## hexagonal MgY2Te4 [P-6m2], ε_biax = +1% in the (0001) plane
revPBE results
electron effective mass m*: 1.09 mₑ

## monoclinic In2GeSiO7 [Cm], ε_biax = +2.4% in the (010) plane
GGA-PBE results
electron effective mass m*: 0.28 mₑ

## ZrSiO4 [F-43m]
GGA-PBE results
electron effective mass m*: 0.67 mₑ

## columbite titania, under uniaxial strain of -1% in the [010] direction
GGA-PBE results
remark: doubtful
electron effective mass m*: 2.01 mₑ
measured: unstrained TiO2 (anatase, I41/amd): electron mass 1 m_e (single crystal)